DFT results

AlPS2Se2 (P1, #1)
functional: PBEsol
bulk elastic modulus: 23 GPa

In5Te6 (C2/m, #12)
functional: r²SCAN
bulk elastic modulus: 40 GPa

NbCuAl (Imma, #74), with the lattice vectors of ZrCuAl
functional: HSE06
bulk elastic modulus: 92 GPa

RbMgSb (P4/nmm, #129)
functional: PET-OMAD-S (machine-learned potential)
bulk elastic modulus: 21 GPa

RuAs4 (C222_1, #20)
functional: PBEsol
bulk elastic modulus: 123 GPa

K2GeBr4 (I4/mmm, #139)
functional: r²SCAN
bulk elastic modulus: 19 GPa

Cd6ZnTe7 (R3m, #160)
functional: Stillinger-Weber (force field)
bulk elastic modulus: 44 GPa

Ag3InSn2 (P6/mmm)
functional: r²SCAN
bulk elastic modulus: 64 GPa

Ca2CN2H2 (P-3m1)
functional: PET-OMat-S (machine-learned potential)
bulk elastic modulus: 58 GPa

RuSi2 (P4/mmm)
functional: LDA
bulk elastic modulus: 197 GPa

Mg2Mn2S3Te (R3m, #160)
functional: PBEsol
bulk elastic modulus: 54 GPa

VCd3 (Pm-3m)
functional: r²SCAN
bulk elastic modulus: 72 GPa